PBEsol on rescaled r²SCAN geometries run on wolfram (W) in Im-3m, cubic (remark: not checked against measurements) finished: area-normalised bulk conductance in the ballistic limit ([1-21] direction, 300 K) = 0.944 ×10¹⁵ S/m²
r2SCAN run on Nb in Im-3m (remark: not checked against measurements) finished: area-normalised bulk conductance in the ballistic limit ([100] direction, 300 K) = 1.91 ×10¹⁵ S/m²
r2SCAN run on Rh in Fm-3m (remark: not checked against measurements) finished: area-normalised bulk conductance in the ballistic limit ([111] direction, 300 K) = 2.21 ×10¹⁵ S/m²
RPBE on rescaled r²SCAN geometries run on TiN in Fm-3m (remark: not checked against measurements) finished: area-normalised bulk conductance in the ballistic limit ([110] direction, 300 K) = 1.23 ×10¹⁵ S/m²
PBEsol on rescaled r²SCAN geometries run on TaAs in I41md (remark: not checked against measurements) finished: area-normalised bulk conductance in the ballistic limit ([001] direction, 300 K) = 0.0191 ×10¹⁵ S/m²
RPBE on rescaled r²SCAN geometries run on titanium trialuminide (Al3Ti) in I4/mmm, tetragonal, D0_22 structure (remark: not checked against measurements) finished: area-normalised bulk conductance in the ballistic limit ([1-1-1] direction, 300 K) = 0.503 ×10¹⁵ S/m²
PBEsol on rescaled r²SCAN geometries run on copper (Cu) in Fm-3m, cubic (remark: not checked against measurements) finished: area-normalised bulk conductance in the ballistic limit ([001] direction, 300 K) = 1.12 ×10¹⁵ S/m²
PBEsol on rescaled r²SCAN geometries run on aluminium (Al) in Fm-3m, cubic (remark: not checked against measurements) finished: area-normalised bulk conductance in the ballistic limit ([1-21] direction, 300 K) = 1.50 ×10¹⁵ S/m²